Fe6AlGe (space group P4/mmm) by DFT-r2SCAN => volume 11.4 A^3/atom
FeCo4Ni4 (space group I4/mmm) by DFT-r2SCAN => volume 10.8 A^3/atom